* TlCoZrSe3 in P21/m: r2SCAN+rVV10 electric field gradient Vzz at Zr -2.30 ×10²¹ V/m², EFG asymmetry (Zr) 0.14, Zr NQCC (absolute value) 9.78 MHz, highest Zr NQR frequency 2.92 MHz